| Formula | Space group | Case | Method | Remark | Result |
|---|---|---|---|---|---|
| gaseous GeMe | - | name: methylgermanium | ωB97M-V//ωB97X-D3(BJ) | - | Ge 4p character of the excess-electron orbital in the relaxed anion 97 %; rms radius of the anion orbital holding the extra electron after geometry relaxation 2.0 angstrom |
| gaseous SeO2Br2 | - | name: dibromodioxoselenium | ωB97M-V//ωB97X-D3(BJ) | not checked against measurements; the ion is at best metastable | adiabatic IP 11.00 eV |
| H-precovered Si0.5Ge0.5(001)-(2×1), reaction site excepted, under −2.0% epitaxial strain to match Si | - | reaction Ge2H6(g) → GeH3* + GeH3* (dissociative adsorption) at the two atoms of one dimer (bare Ge and bare Ge), lateral cell area of 2.36 nm² | rev-vdW-DF2//r2SCAN+rVV10 | not checked against measurements; one random arrangement of the alloy | E_ads before reaction (negative = bound) -0.45 eV; energy of the product at the best site found, relative to the separated reactants -1.79 eV |
| gas-phase reaction IrCp(CO)2 → Ir(CO)2 + Cp | - | - | a collision-limit estimate on ωB97M-V//PBE0-D3(BJ) | not checked against measurements; spin-orbit coupling is treated only roughly | upper bound on log10(k∞/s⁻¹) at 200 °C -23.1; upper bound on log10(k∞/s⁻¹) at 300 °C -15.7; upper bound on log10(k∞/s⁻¹) at 400 °C -10.5 |
| gas-phase reaction TiI4 + SiH4 → TiHI3 + SiH3I | - | - | transition-state theory on CCSD(T)//PBE0-D3(BJ) | not checked against measurements | log10 of the pseudo-first-order rate constant in s⁻¹ at 100 Pa of co-reactant and 200 °C -9.5; log10 of the pseudo-first-order rate constant in s⁻¹ at 100 Pa of co-reactant and 300 °C -7.3; log10 of the pseudo-first-order rate constant in s⁻¹ at 100 Pa of co-reactant and 400 °C -5.7 |
| HfO2 in the monoclinic P21/c structure, Si content 3.12% of cation sites, uncompensated oxygen-vacancy content 3.12% of oxygen sites | - | fully relaxed Hf31SiO62 supercell, one special quasi-random structure | r2SCAN+rVV10 | - | unit-cell angle β 99.6 degrees; average volume per cation 34.25 Å3 |
| rutile stannic oxide | - | carbon atom occupying an oxygen lattice site (C(O)), q = +4, C relaxed into a vacancy–C_i-like complex, phonon–electron scattering omitted, n_def = 1 × 10^20 cm^-3 | r2SCAN + T-matrix and Boltzmann transport | this method missed its lab check on dopants that give free carriers | average phonon-defect relaxation rate 1/τ at 1.5 THz, mass mismatch only 0.00079 ns⁻¹; average phonon-defect relaxation rate 1/τ at 2 THz, mass mismatch only 0.0023 ns⁻¹; average phonon-defect relaxation rate 1/τ at 3 THz, mass mismatch only 0.010 ns⁻¹; average phonon-defect relaxation rate 1/τ at 4 THz, mass mismatch only 0.048 ns⁻¹; average phonon-defect relaxation rate 1/τ at 6 THz, mass mismatch only 0.66 ns⁻¹; average phonon-defect relaxation rate 1/τ at 8 THz, mass mismatch only 12 ns⁻¹ |
| O interstitial in amorphous InGaZnO4 (cooling rate 3 K/ps) | - | averaged across sites | HSE06 | a learned potential made the glass; not checked against measurements, and a related check on crystals missed | E(2-/0) - E_VBM 1.66 eV |
| 4H-carborundum | - | antimony atom occupying a carbon lattice site (Sb(C)), 4H polytype, C(h) site, neutral charge state, 1 unpaired electron, defect concentration 1×10²⁰ cm⁻³ | r2SCAN + T-matrix and Boltzmann transport | this method missed its lab check; leaves out scattering by the defect's spin or reorientation | average phonon-defect relaxation rate 1/τ at 2 THz, mass mismatch only 1.4 ns⁻¹; average phonon-defect relaxation rate 1/τ at 3 THz, mass mismatch only 12 ns⁻¹; average phonon-defect relaxation rate 1/τ at 4 THz, mass mismatch only 88 ns⁻¹; average phonon-defect relaxation rate 1/τ at 6 THz, mass mismatch only 300 ns⁻¹; average phonon-defect relaxation rate 1/τ at 8 THz, mass mismatch only 78 ns⁻¹; average phonon-defect relaxation rate 1/τ at 12 THz, mass mismatch only 76 ns⁻¹ |
| gaseous TeI3 | - | name: tellurium triiodide | ωB97M-V//ωB97X-D3(BJ) | - | proportion of I 5p character in the vertically ionised molecular orbital 58 %; proportion of Te 5p character in the vertically ionised molecular orbital 36 %; proportion of Te 5s character in the vertically ionised molecular orbital 4 %; RMS radius of the orbital vacated by vertical ionization 2.6 angstrom |
| perovskite compound CaTiO3 | - | (001) film at +2% biaxial strain, space group Pmn21, pseudocubic axes a ≤ b | PBEsol on r2SCAN+rVV10 geometries | not checked against measurements | ⟨Z*_aa⟩ of Ca 2.49 e; average Ca Born charge Z* parallel to b 2.49 e; Born effective charge along c averaged over all Ca ions 2.40 e; ⟨Z*_aa⟩ of Ti 6.17 e; average Ti Born charge Z* parallel to b 6.17 e; Born effective charge along c averaged over all Ti ions 6.87 e |
| gas-phase reaction MoOF2 → MoOF + F | - | - | rev-vdW-DF2//PBE0-D3(BJ) | - | Δ_rH(298 K) 575.0 kJ/mol |
| elemental silicon | - | complex of zinc at a substitutional site and antimony at a substitutional site (Zn(Si)–Sb(Si)), charge 0, spin 1/2, about Cs symmetry, nucleus: Si with 4 Si at 2.36 to 2.37 Å, 3.81 Å from the atom with the most spin, mean of 2 alike | PBEsol on HSE06 geometries | probably depends on the cell's size | Voronoi atomic spin population ρ 0.024 electrons |
| ordered Ge0.25Si0.75 | P-4m2 | lanthanum atom occupying a germanium lattice site (La(Ge)), alloy with an ordered atomic arrangement | r2SCAN with HSE06 band edges | a charge may not be stable; unreliable, as a larger cell changes the relaxation energy greatly; this method missed its lab check on levels | mean phonon energy of the q → q + 1 hole-capture transition with q = -1 26 meV |
| bare (001) surface of C54-TiSi2 | - | surface Ti atom (bonded to 7 Si, and to O of the adsorbate; 0.1 Å above the adsorbate-free surface's top heavy atom; one of 2 alike) beside intact adsorbed RuO4, adsorbed at an areal density of 0.64/nm² | RPBE ΔSCF on r2SCAN+rVV10 geometries | its lab check passed, but had no case like this; the thin slab distorts; the surface is metastable, as it has a lower form; partly dissociated, with a bond stretched by over 18%; at best metastable, as a reacted form is lower; a bond of the surface opens | XPS chemical shift of Ti 2p3/2 from the substrate component 0.75 eV |
| indium gallium oxide (amorphous, 3 In per 1 Ga) | - | O atom (bonded to 3 In; to 4 In without the defect; 2.81 Å from the defect) at an O vacancy (charge +2; the missing O was bonded to 3 In; nearest metals In at 2.2 Å, In at 2.3 Å, In at 2.3 Å, In at 3.6 Å and In at 3.6 Å) | r2SCAN | such values missed their lab check; a learned potential made the glass; the sign means little, as η is near 1 | ¹⁷O C_Q 3.86 MHz; η_Q 0.90 |
| the gas-phase silylation Zn(C2H5)2 + Si2H6 → Zn(C2H5)(SiH3) + SiH3CH2CH3 | - | - | ωB97M-V//ωB97X-D3(BJ) | not checked against measurements | Δ_rH(298 K) -47.7 kJ/mol; Gibbs free energy of reaction at 100 °C and 1 bar -52.7 kJ/mol; Gibbs free energy of reaction at 200 °C and 1 bar -53.9 kJ/mol; Gibbs free energy of reaction at 300 °C and 1 bar -55.1 kJ/mol; Gibbs free energy of reaction at 400 °C and 1 bar -56.3 kJ/mol |
| gas-phase ion-pair formation e⁻ + SnMe3I → SnMe3⁺ + I⁻ + e⁻ | - | - | r2SCAN-D4//ωB97X-D3(BJ) | not checked against measurements | thermodynamic threshold energy at 0 K 6.40 eV |
| OH on the siloxane-terminated α-quartz SiO2(0001) surface | - | molecular adsorption, coverage 0.70 nm⁻² | r2SCAN+rVV10 | a bond of the surface opens | q_ads (Bader, net) -0.82 e; adsorption-induced change in vacuum level, ΔE_vac -0.20 eV; adsorbate spin magnetic moment from Hirshfeld partitioning (absolute value) 0.00 μ_B |
| SiFCH3 adsorbed on Ti5Si3(0001) exposing both Si and Ti atoms | - | - | rev-vdW-DF2 | the program warned about an electronic state | shortest adsorbate-to-substrate C–Ti bond distance 2.63 angstrom; shortest adsorbate-to-substrate H–Ti bond distance 2.13 angstrom; shortest adsorbate-to-substrate Si–Ti bond distance 2.43 angstrom; shortest adsorbate-to-substrate F–Ti bond distance 2.09 angstrom; longest C-H bond length in the adsorbate 1.13 angstrom; C-Si bond length of the adsorbed species 1.91 angstrom |
| gas-phase reaction SiMe3(NHSiMe3) → SiMe2(NHSiMe3) + Me | - | - | a collision-limit estimate on ωB97M-V//PBE0-D3(BJ) | not checked against measurements | upper bound on log10(k∞/s⁻¹) at 200 °C -24.6; upper bound on log10(k∞/s⁻¹) at 300 °C -17.1; upper bound on log10(k∞/s⁻¹) at 400 °C -11.8 |
| a-In2O3 | - | O atom (bonded to 3 In; 3.68 Å from the defect) at an O vacancy (charge 0; the missing O was bonded to 3 In; nearest metals In at 1.7 Å, In at 2.1 Å, In at 2.3 Å, In at 3.3 Å and In at 4.0 Å) | r2SCAN | such values missed their lab check; a learned potential made the glass; the structure isn't a minimum in HSE06; it may ionize in a larger cell | ¹⁷O C_Q 4.95 MHz; η_Q 0.05 |
| ZnO (P63mc) with Sb on 1.39% of the Zn sites (5.9×10²⁰ cm⁻³) | - | periodic array of neutral dopants, at the undoped r2SCAN lattice, site symmetry 3m, no spin-orbit coupling | TASK on r2SCAN geometries | the same calculation in HSE06 missed its lab check; another form is close in energy, and other methods may prefer it | computed band-gap change ΔE_g for jellium electron doping of the pure host to the same carrier concentration -0.029 eV; upward shift of the absorption onset energy (pristine host, same electron density, uniform neutralising background) 0.857 eV; conductivity effective mass of the undoped host with an equal electron concentration in jellium 0.397 mₑ; unscreened ħω_p (undoped host, same electron count, jellium background) 1.43 eV |
| surface step CHCCHCCHCHO* + O* → CHCCHCCHCO* + OH* on the (0001) face of ruthenium | - | - | rev-vdW-DF2 | not checked against measurements | energy of reaction with all species adsorbed separately 0.27 eV |